First-principles data

We ran r2SCAN on a neutral Ir vacancy in CaIrO3 (Cmcm) (Ir-rich) and found that its defect formation energy is 2.45 eV.

When a defect pair of substitutional fluorine on the oxygen site and hydrogen at an interstitial site (F_O–H_i) in polar orthorhombic hafnium oxide (Pca21, No. 29) is calculated with PBE0, the binding energy (positive if they attract) (F_O(+1) + H_i(+1) → F_O–H_i(+2)) is -0.10 eV, the binding energy (positive if they attract) (F_O(+1) + H_i(-1) → F_O–H_i(0)) is 0.38 eV and the binding energy (positive if they attract) (F_O(-1) + H_i(-1) → F_O–H_i(-2)) is 0.74 eV.

We ran r²SCAN with HSE06 band edges on a zinc antisite on the barium site (Zn_Ba) in barium zinc fluoride (Cmc21, No. 36) and found that its emission width at 300 K (hole capture at charge -2) is 0.80 eV.

We ran r2SCAN on the Al2MgN4Si(110) surface (I-42m, No. 121) (terminated by MgSiN2 over N, from the bulk band edges) and found that its ionization energy is 5.71 eV.